First-principles data

* underdense amorphous InGaZnO4 of density 5.53 g/cm³, O atom (bonded to 3 In and 1 Zn; 2.70 Å from the defect) at an O vacancy holding one H (charge -1; as H on metal; the missing O was bonded to 4 In; nearest metals In at 1.9 Å, In at 2.0 Å, In at 2.5 Å, In at 2.7 Å and Ga at 3.6 Å): r²SCAN (remark: such values missed their lab check; a learned potential made the glass; metals trap two of the electrons, and in HSE06 such forms are almost never as stable as charge +1; includes a lasting rearrangement of the glass) ¹⁷O quadrupolar coupling constant C_Q 0.72 MHz, EFG asymmetry parameter η 0.52